Calculated properties

Within hybrid DFT (HSE06), Al on La's site next to Y on La's site in hexagonal La2O3 (space group P-3m1) (charge +1, spin 1/2, about C1 symmetry, nucleus: La with 7 O at 2.34 to 2.84 Å, 4.62 Å from the atom with the most spin) (remark: a lower, rearranged state exists; the isotropic part lacks core polarization) is found to have a principal ¹³⁹La hyperfine value (smallest in size) of 15.4 MHz, a principal ¹³⁹La hyperfine value (middle in size) of 15.6 MHz and a principal ¹³⁹La hyperfine value (largest in size) of 30.2 MHz.